Computed values

With PBEsol+DMFT, we obtain for tetragonal TiCuAl4 (space group I4/mmm) a largest lasting moment of a d shell in the paramagnet of 0.377 μB, a largest instantaneous moment of a d shell of 1.701 μB and a mass enhancement of the quasiparticles of 1.179.

With PBEsol+DMFT, we obtain for cubic Ni6Zn2C (space group Fm-3m) a largest lasting moment of a d shell in the paramagnet of 0.020 μB, a largest instantaneous moment of a d shell of 0.997 μB and a mass enhancement of the quasiparticles of 1.304.

Calculations on alpha-Sr2VO4 (space group I4/mmm) (+2% biaxial strain in the (001) plane) with PBEsol+DMFT yield a largest lasting moment of a d shell in the paramagnet of 0.738 μB, a largest instantaneous moment of a d shell of 1.574 μB and a mass enhancement of the quasiparticles of 2.192.

Calculations on delafossite copper aluminum dioxide (space group R-3m) (uniaxial [0001] strain of +2%) with PBEsol+DMFT yield a largest lasting moment of a d shell in the paramagnet of 0.005 μB and a largest instantaneous moment of a d shell of 0.353 μB.

With PBEsol+DMFT, we obtain for hexagonal Nb3CoAl3Ga2 (space group P-62m) a largest lasting moment of a d shell in the paramagnet of 0.321 μB, a largest instantaneous moment of a d shell of 1.762 μB and a mass enhancement of the quasiparticles of 1.255.

Calculations on HfMoC2 (space group P63/mmc) with PBEsol+DMFT yield a largest lasting moment of a d shell in the paramagnet of 0.028 μB, a largest instantaneous moment of a d shell of 1.716 μB and a mass enhancement of the quasiparticles of 1.035.

Calculations on cubic ZrRh2Cu (space group Fm-3m) with PBEsol+DMFT yield a largest lasting moment of a d shell in the paramagnet of 0.062 μB, a largest instantaneous moment of a d shell of 1.177 μB and a mass enhancement of the quasiparticles of 1.081.

With PBEsol+DMFT, we obtain for rock-salt titanium(IV) carbide (space group Fm-3m) (uniaxial [110] strain of +0.5%) a largest lasting moment of a d shell in the paramagnet of 0.000 μB, a largest instantaneous moment of a d shell of 1.484 μB and a mass enhancement of the quasiparticles of 1.038.

With PBEsol+DMFT, we obtain for H4FeO2Br2 (space group C2/m) a largest lasting moment of a d shell in the paramagnet of 3.849 μB and a largest instantaneous moment of a d shell of 3.870 μB.

With PBEsol+DMFT, we obtain for B19 MoIr (space group Pmma) a largest lasting moment of a d shell in the paramagnet of 0.056 μB, a largest instantaneous moment of a d shell of 1.763 μB and a mass enhancement of the quasiparticles of 1.075.

With PBEsol+DMFT, we obtain for trigonal BaV2PdO8 (space group P-3) ((11-20) in-plane biaxial strain of +2%) a largest lasting moment of a d shell in the paramagnet of 0.022 μB and a largest instantaneous moment of a d shell of 1.108 μB.

Calculations on MnP-type nickel monogermanide with PBEsol+DMFT yield a largest lasting moment of a d shell in the paramagnet of 0.028 μB, a largest instantaneous moment of a d shell of 0.986 μB and a mass enhancement of the quasiparticles of 1.157.